1. ClO4Sc2Sm (#123): SOGGA net moment 0.62 μB/atom
2. Bi2O6RuTi (#166): AM05 (remark: doubtful: it includes the strain energy of another functional's geometry) energy of formation -1.59 eV/atom
3. MoCo2PtSi5 (Cm): r²SCAN volume 14.1 Å³/atom
4. F2O6Sb2Zr (#164): SevenNet-0+D3(BJ) (machine-learned potential) (remark: without LO-TO splitting) top optical phonon 893 cm-1
5. Ga4AlBAs6 (P3m1), -2% biaxial strain in the (11-20) plane: HSE06 strain normal to the (11-20) plane 1.120 %
6. PtS4Zr (#10), uniaxial [001] strain of +1%, laterally clamped: HSE06+D3 computed smallest direct gap 1.857 eV, energy relative to the unstrained cell 0.529 meV/atom, uniaxial stress, positive in tension 0.943 GPa
7. AlIn3P2Sb2 (#38): r²SCAN lattice constant a 8.680 Å, lattice constant b 8.670 Å, lattice constant c 12.19 Å, density 4.900 g/cm³, mean distance to the nearest neighbour 2.557 Å
8. Hg3SeTe2 (#8), ordered variant in Imm2: PBEsol0 (remark: doubtful: it includes the strain energy of another functional's geometry) energy relative to the Cc order 0.167 meV/atom